{"compound": "ordered MoTe₁.₅S₀.₅", "space_group": "No. 8", "system": "nanosheet, 2L", "method": "HSE06@PBE", "remark": "doubtful", "ionization energy [eV]": 4.51}
{"compound": "ordered Ga₀.₆Al₀.₄P", "space_group": "No. 160", "system": "(112̄0) surface, 5.8 Å thick film", "method": "r²SCAN+D3(BJ)", "remark": "doubtful: it includes the strain energy of another functional's geometry", "surface energy [J/m²]": 1.17}
{"compound": "Al₈TaTi₃", "space_group": "No. 8", "method": "PET-OMAD-S (machine-learned potential)", "modulus of rigidity (Hill average) [GPa]": 73.89, "VRH Young's modulus [GPa]": 181.4}
{"compound": "MnRbSb", "space_group": "No. 129", "system": "neutral vacant Rb site (Va_Rb), 24-atom supercell, -1.5% in-plane biaxial strain, (001)-oriented in the ordered crystal's frame", "method": "r²SCAN+rVV10", "remark": "doubtful", "cell spin magnetic moment [Bohr magnetons]": 0.000, "highest spin moment of any atom [Bohr magnetons]": 4.075}
{"compound": "ReMoS₄", "space_group": "No. 12", "system": "nanosheet, thickness 1 layer", "method": "PBE+D3(BJ)", "nearest-neighbor distance averaged over all atoms [Å]": 2.391, "vertical distance between the top and bottom atoms [Å]": 3.304, "cell length a [Å]": 3.101, "cell length b [Å]": 5.494}
{"compound": "Al₃Ga₂InP₆", "space_group": "No. 8", "system": "neutral vacant P site (Va_P) (site 1 of 6), 36-atom cell, μi = μi(pure element)", "method": "MACE-MPA-0 (machine-learned potential)", "defect formation enthalpy ΔHf [eV]": 1.94}
{"compound": "AlOCl", "space_group": "Pmmn", "system": "sheet, 3 layers", "method": "HSE06@PBE", "ionization energy [eV]": 8.89}
{"compound": "ordered Ga₀.₅Al₁.₅O₃", "space_group": "No. 148", "system": "(112̄0) surface, 7.3 Å thick film", "method": "PET-MAD-S 1.6 (machine-learned potential)", "surface energy [J/m²]": 1.65}
{"compound": "ordered CdS₀.₂Te₀.₈", "space_group": "No. 160", "system": "(112̄0) surface, 6.9 Å thick film", "method": "PBE+D3", "remark": "doubtful: it includes the strain energy of another functional's geometry", "surface energy [J/m²]": 0.36}
{"compound": "corundum-type In₂O₃", "space_group": "No. 167", "system": "(0001) surface, 4.8 Å thick film", "method": "PBEsol", "conduction band minimum below the vacuum level [eV]": 4.41, "experiment": "In2O3 (Ia-3): electron affinity 4.5 eV"}
{"compound": "NbTaPdSe₆", "space_group": "No. 8", "method": "rVV10", "cell length a [Å]": 12.68, "cell length b [Å]": 3.425, "c [Å]": 10.65, "mass density [g cm⁻³]": 6.846, "nearest-neighbor distance averaged over all atoms [Å]": 2.573, "β (conventional cell) [deg]": 116.4}
{"compound": "NbTa₅", "space_group": "No. 10", "system": "(100) surface, 11.4 Å thick film", "method": "PBEsol", "nearest-neighbor distance averaged over all atoms [Å]": 2.710, "slab thickness between the outermost nuclei [Å]": 9.707, "minimum distance between any two atoms [Å]": 2.579}